Computed values

- TiO2 (space group P6_222): GFN1-xTB (tight binding) E − E(P3121) 0.00 meV atom⁻¹
- fluorite-type SiO2: PBE+D3 E − E(P3121) 1083 meV atom⁻¹